DFT results

* ZrMo (Imma): r²SCAN (ρλ)_max (worst transport axis) 13.3 ×10⁻¹⁶ Ω m²
* Ca5Zr3F22 (P21212): r²SCAN shifted to the HSE06 gap static refractive index n(0) 1.55, optical permittivity ε_opt 2.39, optical constant n at 589 nm 1.55, Δn(λ → ∞) 0.030, birefringence Δn at 589 nm 0.030, Abbe number (νd) 89